Calculated properties

Pd3Au3Sn2 [Pmm2]
functional: DFT-PBEsol
atomic volume: 16.9 Å3/atom

orthorhombic Co2 Pd1 [Immm]
functional: DFT-PBEsol
atomic volume: 11.9 Å3/atom

tetragonal O6 Sc1 Sn2 Ta1 [P4/mmm]
functional: DFT-PBEsol
atomic volume: 13.1 Å3/atom

tetragonal Mg2 N4 Si1 Sn1 [I-4], [100] axis strained uniaxially by -0.75%
functional: DFT-PBE
atomic volume: 12.6 Å3/atom